{"compound": "Mg16OTe8S7 (114)", "space_group": "I-4", "method": "r2SCAN meta-GGA", "γ_surf [J/m^2]": 0.48}